Calculated properties

With RPBE-D3//r2SCAN+rVV10, we obtain for C$_{2}$H$_{2}$ adsorbed on OH-terminated amorphous SiO$_{2}$ (4.1 OH nm⁻²) (coverage 0.69 per nm², reacted: 1 of its C on 1 O, 1 of its C on 1 Si, inserted into a surface bond, and in the surface 1 Si-O bond opened) (remark: the same calculation in r2SCAN+rVV10 missed its lab check; one small patch, and a learned potential made the glass; the surface is metastable, as it has a lower form; other products may be lower) an E$_{ads}$ for reactive adsorption from the gas phase (negative if exothermic) of -1.32 eV. With r2SCAN+rVV10, we obtain for H$_{2}$S adsorbed at the bare (110) facet of RuO$_{2}$ (coverage 0.85 per nm², reacted: split into SH (on Ru) and H (on O), 1 S-H bond opened) (remark: this method missed its lab check; the slab's magnetism is unchecked; the slab's magnetism is probably much exaggerated; other products may be lower) an E$_{ads}$ for reactive adsorption from the gas phase (negative if exothermic) of -2.00 eV. Calculations on Br$_{2}$ adsorbed at the bare (110) facet of RuAl (coverage 1.00 per nm², reacted: split into 2 × Br (on Ru), 1 Br-Br bond opened) with rev-vdW-DF2 (remark: the same calculation in r2SCAN+rVV10 missed its lab check) yield an E$_{ads}$ for reactive adsorption from the gas phase (negative if exothermic) of -4.45 eV. Calculations on SiHCl$_{3}$ adsorbed at the bare (110) facet of NiAl (coverage 1.08 per nm², reacted: split into SiHCl2 (on Ni) and Cl (on Al and Ni), 1 Si-Cl bond opened) with rev-vdW-DF2 (remark: the same calculation in r2SCAN+rVV10 missed its lab check; other products may be lower) yield an E$_{ads}$ for reactive adsorption from the gas phase (negative if exothermic) of -1.30 eV. With rev-vdW-DF2//r2SCAN+rVV10, we obtain for acetylacetone (enol) adsorbed on Si(110), with one H on each top Si atom (coverage 0.80 per nm², reacted: C5H9O2 (with H from the surface, on Si), 1 C-H bond opened and 1 C-H bond formed) (remark: not checked against measurements; other products may be lower) an E$_{ads}$ for reactive adsorption from the gas phase (negative if exothermic) of -0.93 eV. With r2SCAN+rVV10, we obtain for RuO$_{4}$/(2×1)-O/Mo(110) with half a monolayer of threefold-site O (coverage 0.89 per nm², reacted: split into RuO3 (on Mo) and O (on Mo), 1 Ru-O bond opened) (remark: not checked against measurements; other products may be lower) an E$_{ads}$ for reactive adsorption from the gas phase (negative if exothermic) of -6.89 eV. Calculations on HBr on chlorinated rutile TiO$_{2}$(110) (2.6 terminal Cl and 2.6 bridging Cl per nm²) (coverage 0.87 per nm², reacted: split into Br (on Ti) and H (on O), 1 Br-H bond opened) with HSE06-D3//r2SCAN+rVV10 (remark: not checked against measurements; depends on the slab's thickness; other products may be lower) yield an E$_{ads}$ for reactive adsorption from the gas phase (negative if exothermic) of -1.25 eV. With rev-vdW-DF2, we obtain for trisilylamine adsorbed on bare W(110) (coverage 0.88 per nm², reacted: split into Si3NH8 (on W) and H (on W), 1 Si-H bond opened) (remark: the same calculation in r2SCAN+rVV10 missed its lab check; other products may be lower) an E$_{ads}$ for reactive adsorption from the gas phase (negative if exothermic) of -6.43 eV. Calculations on HF on a fluorinated bixbyite Y$_{2}$O$_{3}$(111) slab with 3.1 F in bridging sites per nm² (coverage 0.52 per nm², reacted: split into F (on Y) and H (on O), 1 F-H bond opened) with ωB97M-V//r2SCAN+rVV10 (remark: not checked against measurements; other products may be lower) yield an E$_{ads}$ for reactive adsorption from the gas phase (negative if exothermic) of -2.41 eV. Calculations on SiMe3Cl adsorbed on hydroxylated bixbyite In2O3(111), with 3.4 bridging OH per nm² (coverage 0.56 per nm², reacted: split into SiC3H9 (on O) and Cl (on In), 1 Si-Cl bond opened) with RPBE-D3//r2SCAN+rVV10 (remark: not checked against measurements; other products may be lower) yield an E$_{ads}$ for reactive adsorption from the gas phase (negative if exothermic) of -1.39 eV. Calculations on AlMe3 adsorbed on amorphous Al2O3 with 7.2 OH per nm² (coverage 0.90 per nm², reacted: split into AlC2H6 (on O) and CH3 (on Al), 1 Al-C bond opened) with ωB97M-V//r2SCAN+rVV10 (remark: not checked against measurements; one small patch, and a learned potential made the glass; counts from the monomer, though the vapour can be largely dimers; the surface is metastable, as it has a lower form; other products may be lower) yield an E$_{ads}$ for reactive adsorption from the gas phase (negative if exothermic) of -2.05 eV. With RPBE-D3//r2SCAN+rVV10, we obtain for EtSH adsorbed on bare amorphous InGaZnO4 (coverage 0.86 per nm², reacted: split into C2H5S (on Zn) and H (on O), 1 S-H bond opened) (remark: not checked against measurements; one small patch, and a learned potential made the glass; other products may be lower) an E$_{ads}$ for reactive adsorption from the gas phase (negative if exothermic) of -2.00 eV.